Relaxed structures from a DFT study of Al(Me-amd)(CH3) adsorbed on Al/Cu-terminated θ-CuAl2(101)

They can include metastable forms and reference structures, such as a clean host or a free molecule. Learned potentials proposed many of the starting structures, and made any amorphous part.

A slab (Al49C5Cu24H12N2), relaxed in rev-vdW-DF2 with the first 30 atoms held:
92
Lattice="12.0884 0 0 -3.0221 11.6434 0 0 0 25" pbc="T T F"
Al 3.979 2.763 6
Al 10.023 2.763 6
Al 0.957 6.644 6
Al 7.001 6.644 6
Al -2.065 10.525 6
Al 3.979 10.525 6
Cu 0 1.254 6.348
Cu 6.044 1.254 6.348
Cu 3.022 5.135 6.348
Cu 9.066 5.135 6.348
Cu 0 9.016 6.348
Cu 6.044 9.016 6.348
Al 0.957 3.626 6.696
Al 7.001 3.626 6.696
Al 3.979 7.507 6.696
Al 10.023 7.507 6.696
Al 0.957 11.388 6.696
Al 7.001 11.388 6.696
Al 2.065 1.235 7.896
Al 8.11 1.235 7.896
Al -0.957 5.116 7.896
Al 5.088 5.116 7.896
Al 2.065 8.997 7.896
Al 8.11 8.997 7.896
Cu 3.022 3.607 8.244
Cu 9.066 3.607 8.244
Cu 0 7.488 8.244
Cu 6.044 7.488 8.244
Cu 3.022 11.369 8.244
Cu 9.066 11.369 8.244
Al 5.058 2.081 8.588
Al 11.117 2.073 8.59
Al 2.058 5.979 8.575
Al 8.088 5.965 8.586
Al -0.986 9.837 8.573
Al 5.073 9.844 8.591
Al 0.948 3.607 9.71
Al 0.976 11.304 9.717
Al 7.006 3.565 9.752
Al 4.001 7.443 9.766
Al 10.033 7.456 9.754
Al 7.018 11.315 9.77
Cu 9.043 2.037 10.14
Cu -0.026 5.94 10.12
Cu 6.034 5.917 10.146
Cu 3.015 9.788 10.145
Cu 2.989 2.057 10.182
Cu 9.049 9.788 10.154
Al 0.971 0.449 10.506
Al 7.037 0.459 10.499
Al 3.993 4.379 10.497
Al 10.018 4.389 10.479
Al 0.966 8.243 10.511
Al 7.017 8.237 10.508
Al 5.072 1.972 11.579
Al 11.087 2.013 11.57
Al 2.015 5.87 11.616
Al -1.003 9.721 11.649
Al 8.047 5.862 11.663
Al 5.044 9.744 11.655
Cu 3.071 0.363 11.947
Cu 9.11 0.424 12.043
Cu 0.009 4.346 11.979
Cu 6.059 4.287 12.034
Cu 3.047 8.167 12.039
Cu 9.091 8.165 12.054
Al 1.628 2.507 12.273
Al 7.697 2.493 12.332
Al -1.388 6.348 12.349
Al 4.676 6.366 12.349
Al 1.665 10.239 12.343
Al 7.685 10.232 12.349
N 1.806 2.672 14.326
H 3.859 3.128 14.287
Al 0.609 4.365 14.273
H -1.701 11.634 14.621
H 3.517 1.446 14.762
H 10.119 1.533 14.937
C 3.17 2.488 14.858
C 0.766 2.012 14.99
N -0.273 2.801 15.092
H 1.845 6.427 15.204
C 0.875 0.594 15.431
H 9.802 3.21 15.438
C 10.501 2.371 15.544
C 1.149 5.684 15.625
H 11.987 0.174 15.701
H 3.21 2.794 15.916
H 0.274 6.237 16.002
H 1.547 0.513 16.301
H 1.64 5.205 16.488
H 10.526 2.067 16.602

A slab (Al49C5Cu24H12N2), relaxed in rev-vdW-DF2 with the first 30 atoms held:
92
Lattice="12.0884 0 0 -3.0221 11.6434 0 0 0 25" pbc="T T F"
Al 3.979 2.763 6
Al 10.023 2.763 6
Al 0.957 6.644 6
Al 7.001 6.644 6
Al -2.065 10.525 6
Al 3.979 10.525 6
Cu 0 1.254 6.348
Cu 6.044 1.254 6.348
Cu 3.022 5.135 6.348
Cu 9.066 5.135 6.348
Cu 0 9.016 6.348
Cu 6.044 9.016 6.348
Al 0.957 3.626 6.696
Al 7.001 3.626 6.696
Al 3.979 7.507 6.696
Al 10.023 7.507 6.696
Al 0.957 11.388 6.696
Al 7.001 11.388 6.696
Al 2.065 1.235 7.896
Al 8.11 1.235 7.896
Al -0.957 5.116 7.896
Al 5.088 5.116 7.896
Al 2.065 8.997 7.896
Al 8.11 8.997 7.896
Cu 3.022 3.607 8.244
Cu 9.066 3.607 8.244
Cu 0 7.488 8.244
Cu 6.044 7.488 8.244
Cu 3.022 11.369 8.244
Cu 9.066 11.369 8.244
Al 5.058 2.078 8.591
Al 11.129 2.1 8.585
Al 2.046 5.967 8.586
Al 8.111 5.979 8.59
Al -0.988 9.829 8.584
Al 5.096 9.841 8.622
Al 7.002 3.577 9.745
Al 0.94 11.339 9.73
Al 7.026 11.36 9.72
Al 0.977 3.575 9.761
Al 3.987 7.439 9.761
Al 10.029 7.476 9.834
Cu 9.034 2.055 10.12
Cu 6.022 5.919 10.133
Cu 3.025 9.804 10.12
Cu 2.993 2.042 10.154
Cu -0.016 5.931 10.151
Cu 9.104 9.799 10.213
Al 0.988 0.435 10.508
Al 6.993 0.513 10.483
Al 3.967 4.383 10.512
Al 10.041 4.357 10.465
Al 7.017 8.265 10.518
Al 0.945 8.291 10.557
Al 11.059 1.988 11.628
Al 8.037 5.839 11.619
Al 2.029 5.911 11.626
Al 5.032 2.002 11.652
Al 5.098 9.806 11.699
Al -0.928 9.698 11.823
Cu 9.048 0.456 11.98
Cu 0.038 4.287 12.028
Cu 6.043 4.299 12.027
Cu 3.079 8.232 12.034
Cu 3.036 0.454 12.068
Cu 8.943 8.187 12.189
Al 1.605 2.438 12.339
Al 7.707 2.534 12.34
Al -1.458 6.281 12.302
Al 4.687 6.403 12.341
Al 1.873 10.496 12.255
Al 7.908 10.564 12.266
N -1.307 9.565 13.787
C 9.311 9.323 13.939
N 8.8 10.779 13.937
Al -1.434 11.52 14.034
H -0.453 7.669 14.3
H 0.645 9.065 14.372
C -0.389 8.743 14.577
H 10.646 0.618 14.844
C 7.911 11.218 15.041
H 9.333 7.529 15.138
H 6.981 10.628 15.086
H 7.811 8.421 15.198
C 8.903 8.539 15.169
H -0.575 8.835 15.658
C 2.033 0.536 15.837
H 3.108 0.77 15.9
H 8.412 11.173 16.019
H 1.489 1.465 16.075
H 9.223 9.023 16.111
H -1.22 11.446 16.628

A slab (Al49C5Cu24H12N2), relaxed in rev-vdW-DF2 with the first 30 atoms held:
92
Lattice="12.0884 0 0 -3.0221 11.6434 0 0 0 25" pbc="T T F"
Al 3.979 2.763 6
Al 10.023 2.763 6
Al 0.957 6.644 6
Al 7.001 6.644 6
Al -2.065 10.525 6
Al 3.979 10.525 6
Cu 0 1.254 6.348
Cu 6.044 1.254 6.348
Cu 3.022 5.135 6.348
Cu 9.066 5.135 6.348
Cu 0 9.016 6.348
Cu 6.044 9.016 6.348
Al 0.957 3.626 6.696
Al 7.001 3.626 6.696
Al 3.979 7.507 6.696
Al 10.023 7.507 6.696
Al 0.957 11.388 6.696
Al 7.001 11.388 6.696
Al 2.065 1.235 7.896
Al 8.11 1.235 7.896
Al -0.957 5.116 7.896
Al 5.088 5.116 7.896
Al 2.065 8.997 7.896
Al 8.11 8.997 7.896
Cu 3.022 3.607 8.244
Cu 9.066 3.607 8.244
Cu 0 7.488 8.244
Cu 6.044 7.488 8.244
Cu 3.022 11.369 8.244
Cu 9.066 11.369 8.244
Al 5.064 2.079 8.591
Al 11.109 2.071 8.585
Al 2.057 5.978 8.574
Al 8.093 5.966 8.591
Al -0.982 9.838 8.575
Al 5.072 9.845 8.59
Al 0.945 3.6 9.708
Al 0.979 11.303 9.721
Al 7.004 3.564 9.757
Al 3.999 7.446 9.761
Al 10.036 7.462 9.754
Al 7.016 11.318 9.768
Cu 9.037 2.036 10.14
Cu -0.026 5.937 10.12
Cu 6.038 5.917 10.142
Cu 3.016 9.791 10.146
Cu 2.994 2.053 10.173
Cu 9.051 9.794 10.157
Al 0.969 0.46 10.517
Al 7.021 0.47 10.506
Al 4.004 4.372 10.5
Al 10.008 4.393 10.471
Al 0.968 8.245 10.504
Al 7.02 8.239 10.507
Al 5.064 1.984 11.61
Al 11.071 2.007 11.575
Al 2.027 5.863 11.594
Al -0.996 9.728 11.643
Al 8.049 5.866 11.676
Al 5.042 9.743 11.653
Cu 3.084 0.375 11.951
Cu 9.098 0.421 12.041
Cu 0.003 4.34 11.965
Cu 6.062 4.294 12.045
Cu 3.043 8.164 12.037
Cu 9.096 8.167 12.052
Al 1.632 2.515 12.287
Al 7.708 2.505 12.341
Al -1.37 6.358 12.344
Al 4.698 6.387 12.326
Al 1.665 10.235 12.344
Al 7.683 10.235 12.35
Al 0.08 3.944 14.287
H 0.738 0.577 14.416
N 1.577 2.502 14.359
H 4.474 3.555 14.638
H 2.473 0.592 14.793
C 1.528 1.141 14.934
H 2.009 6.659 14.902
C 2.385 3.446 15.002
N 1.759 4.594 15.08
H 10.031 2.884 15.233
C 3.788 3.175 15.422
H 3.975 2.1 15.526
C 2.358 5.833 15.539
H 3.455 5.814 15.496
C 10.778 3.592 15.627
H 10.238 4.516 15.891
H 1.279 1.186 16.006
H 4.04 3.685 16.362
H 11.196 3.167 16.554
H 2.037 6.04 16.573

A slab (Al49C5Cu24H12N2), relaxed in rev-vdW-DF2 with the first 30 atoms held:
92
Lattice="12.0884 0 0 -3.0221 11.6434 0 0 0 25" pbc="T T F"
Al 3.979 2.763 6
Al 10.023 2.763 6
Al 0.957 6.644 6
Al 7.001 6.644 6
Al -2.065 10.525 6
Al 3.979 10.525 6
Cu 0 1.254 6.348
Cu 6.044 1.254 6.348
Cu 3.022 5.135 6.348
Cu 9.066 5.135 6.348
Cu 0 9.016 6.348
Cu 6.044 9.016 6.348
Al 0.957 3.626 6.696
Al 7.001 3.626 6.696
Al 3.979 7.507 6.696
Al 10.023 7.507 6.696
Al 0.957 11.388 6.696
Al 7.001 11.388 6.696
Al 2.065 1.235 7.896
Al 8.11 1.235 7.896
Al -0.957 5.116 7.896
Al 5.088 5.116 7.896
Al 2.065 8.997 7.896
Al 8.11 8.997 7.896
Cu 3.022 3.607 8.244
Cu 9.066 3.607 8.244
Cu 0 7.488 8.244
Cu 6.044 7.488 8.244
Cu 3.022 11.369 8.244
Cu 9.066 11.369 8.244
Al 2.051 5.976 8.548
Al 5.034 2.072 8.595
Al 11.127 2.085 8.601
Al 8.094 5.967 8.575
Al -0.992 9.834 8.569
Al 5.072 9.85 8.588
Al 0.962 3.609 9.75
Al 7.008 3.556 9.746
Al 10.035 7.447 9.748
Al 3.996 7.453 9.745
Al 0.975 11.308 9.703
Al 7.014 11.32 9.767
Cu 9.038 2.04 10.142
Cu -0.023 5.925 10.132
Cu 6.056 5.915 10.133
Cu 3.008 9.8 10.137
Cu 2.957 2.071 10.232
Cu 9.043 9.789 10.155
Al 0.967 0.444 10.489
Al 7.013 0.474 10.503
Al 4.037 4.354 10.478
Al 10.059 4.377 10.493
Al 7.01 8.238 10.496
Al 0.968 8.259 10.485
Al 2.085 5.927 11.455
Al 5.059 1.984 11.606
Al 11.025 2.001 11.613
Al 8.078 5.86 11.641
Al -0.995 9.705 11.62
Al 5.027 9.744 11.651
Cu 3.107 0.334 11.928
Cu 9.076 0.406 12.036
Cu 6.084 4.298 12.028
Cu 3.06 8.184 12.033
Cu 9.085 8.168 12.041
Cu 0.085 4.355 12.073
Al 1.465 2.368 12.344
Al 7.7 2.491 12.343
Al -1.371 6.375 12.337
Al 4.724 6.411 12.3
Al 7.644 10.206 12.336
Al 1.673 10.217 12.354
Al 1.538 4.925 13.939
H 0.356 0.255 14.006
N 1.801 1.764 14.152
C 1.213 0.512 14.647
H -1.106 11.307 14.611
N 2.875 3.731 14.702
C 2.681 2.424 14.919
H 0.682 7.135 14.932
H 4.963 3.963 15.068
H 4.009 5.45 15.113
C 3.996 4.387 15.385
C 1.128 6.226 15.367
H 0.834 0.632 15.674
H 4.545 1.827 15.767
H 3.244 0.645 16.017
C 3.471 1.714 15.982
H 2.005 6.527 15.96
H 0.384 5.792 16.057
H 3.91 4.319 16.483
H 3.293 2.153 16.975

A slab (Al49C5Cu24H12N2), relaxed in rev-vdW-DF2 with the first 30 atoms held:
92
Lattice="12.0884 0 0 -3.0221 11.6434 0 0 0 25" pbc="T T F"
Al 3.979 2.763 6
Al 10.023 2.763 6
Al 0.957 6.644 6
Al 7.001 6.644 6
Al -2.065 10.525 6
Al 3.979 10.525 6
Cu 0 1.254 6.348
Cu 6.044 1.254 6.348
Cu 3.022 5.135 6.348
Cu 9.066 5.135 6.348
Cu 0 9.016 6.348
Cu 6.044 9.016 6.348
Al 0.957 3.626 6.696
Al 7.001 3.626 6.696
Al 3.979 7.507 6.696
Al 10.023 7.507 6.696
Al 0.957 11.388 6.696
Al 7.001 11.388 6.696
Al 2.065 1.235 7.896
Al 8.11 1.235 7.896
Al -0.957 5.116 7.896
Al 5.088 5.116 7.896
Al 2.065 8.997 7.896
Al 8.11 8.997 7.896
Cu 3.022 3.607 8.244
Cu 9.066 3.607 8.244
Cu 0 7.488 8.244
Cu 6.044 7.488 8.244
Cu 3.022 11.369 8.244
Cu 9.066 11.369 8.244
Al 5.073 2.08 8.581
Al 11.123 2.083 8.583
Al 2.057 5.959 8.607
Al 8.101 5.971 8.585
Al -0.969 9.843 8.592
Al 5.074 9.85 8.587
Al 3.994 7.466 9.75
Al 0.965 3.565 9.758
Al 7.011 3.567 9.753
Al 10.04 7.447 9.765
Al 0.97 11.326 9.764
Al 7.017 11.322 9.761
Cu 3.003 2.039 10.143
Cu 9.066 2.034 10.136
Cu 6.022 5.934 10.14
Cu 3.002 9.802 10.133
Cu 9.058 9.797 10.145
Cu -0.008 5.922 10.152
Al 0.97 0.478 10.505
Al 7.021 0.465 10.492
Al 3.995 4.373 10.514
Al 10.042 4.37 10.506
Al 0.965 8.254 10.497
Al 7.012 8.257 10.507
Al 5.048 1.979 11.587
Al 11.086 1.99 11.647
Al 8.075 5.885 11.609
Al 5.034 9.746 11.636
Al 2.036 5.885 11.652
Al -1.002 9.749 11.66
Cu 3.053 0.418 12.039
Cu 9.087 0.412 12.037
Cu 0.029 4.307 12.043
Cu 6.102 4.302 12.002
Cu 3.045 8.185 12.007
Cu 9.082 8.182 12.048
Al 1.642 2.488 12.322
Al 7.694 2.466 12.306
Al -1.354 6.394 12.349
Al 1.661 10.251 12.346
Al 7.714 10.275 12.337
Al 4.699 6.408 12.392
Al 6.292 4.83 14.315
H 6.185 8.281 14.397
N 5.113 6.481 14.496
H 4.484 8.496 14.87
H 2.429 6.894 14.966
C 5.365 7.844 14.986
H 4.096 2.414 15.072
N 4.556 4.444 15.155
H 8.658 5.3 15.224
C 4.177 5.701 15.169
H 2.678 3.455 15.314
C 3.739 3.322 15.577
C 7.759 4.802 15.622
C 2.922 6.27 15.732
H 8.046 3.768 15.871
H 5.673 7.824 16.044
H 2.231 5.49 16.07
H 7.475 5.308 16.56
H 3.154 6.928 16.585
H 3.822 3.166 16.665
